With HISS, we obtain for Ba2CaF6 [Immm] an effective mass of electrons of 0.53 m0.